Calculated properties

[HSE] InNbO4 (P2/c), Cd substituting for Nb, 1 in 4 (remark: doubtful: it includes the strain energy of another functional's geometry): substitution energy = 12.71 eV